{"formula": "ZnPt6Ba2B", "sg": "R-3m, no. 166", "xc": "r²SCAN", "remark": "metallic, and in good metals electrons carry most of the heat", "bulk modulus divided by modulus of rigidity": 5.20, "longitudinal sound velocity v_L [km s⁻¹]": 2.92, "shear-wave speed c_s [km s⁻¹]": 1.14, "Debye-averaged speed of sound [km s⁻¹]": 1.29, "Debye temperature θ_D [K]": 143, "amorphous limit of the lattice thermal conductivity [W m⁻¹ K⁻¹]": 0.40}
{"formula": "cobalt hydroxybromide", "sg": "C2/m, no. 12", "xc": "r²SCAN+U", "average QTAIM atomic volume of Co [Å^3]": 10.3, "average QTAIM atomic volume of O [Å^3]": 14.4, "average QTAIM atomic volume of H [Å^3]": 2.5, "average QTAIM atomic volume of Br [Å^3]": 31.4}
{"formula": "Sb3TeS6", "sg": "P21/m, no. 11", "case": "Mössbauer hyperfine parameters of 121Sb", "xc": "r²SCAN+rVV10", "⟨δ⟩ relative to InSb [mm/s]": -6.62}
{"formula": "Ga3Ag7", "sg": "C2/m, no. 12", "xc": "r²SCAN", "Bader partial charge averaged over Ag sites [e]": -0.10, "Bader partial charge averaged over Ga sites [e]": 0.24}
{"formula": "Mn5Ba6O16", "sg": "Cmce, no. 64", "xc": "r²SCAN+U", "elastic constant C11 [GPa]": 183, "elastic constant C12 [GPa]": 67.6, "elastic constant C13 [GPa]": 52.8, "elastic constant C22 [GPa]": 175, "elastic constant C23 [GPa]": 87.1, "elastic constant C33 [GPa]": 140}
{"formula": "Ca8Fe5Al3O20", "sg": "P1", "xc": "r²SCAN+U", "bulk modulus divided by modulus of rigidity": 2.01, "longitudinal sound velocity v_L [km s⁻¹]": 7.84, "shear-wave speed c_s [km s⁻¹]": 4.29, "Debye-averaged speed of sound [km s⁻¹]": 4.79, "Debye temperature θ_D [K]": 625, "amorphous limit of the lattice thermal conductivity [W m⁻¹ K⁻¹]": 1.8}
{"formula": "MoHf2Sb", "sg": "P4/mmm, no. 123", "xc": "r²SCAN", "optical reflectivity R at 450 nm [%]": 51, "optical reflectivity R at 550 nm [%]": 51, "optical reflectivity R at 633 nm [%]": 50, "optical reflectivity R at 650 nm [%]": 50}
{"formula": "CeLuCu2O2S2", "sg": "P4mm", "xc": "r²SCAN shifted to the HSE06 gap", "RI at 589 nm (polarization ⊥ c)": 2.67, "n_c(589 nm)": 2.52}